First-principles data

r²SCAN+rVV10 predicts that anatase TiO2 with 1 Be for Ti and 2 Sb for Ti in 16 formula units (lowest arrangement found, stress-free, space group P1) (remark: not checked against measurements) has a mean distance between antimony and its coordinating neighbours of 1.965 Å, an effective CN of Sb atoms of 6, a mean distance between titanium and its coordinating neighbours of 1.943 Å, an effective CN of Ti atoms of 5.8, a mean distance between beryllium and its coordinating neighbours of 1.566 Å and an effective CN of Be atoms of 3.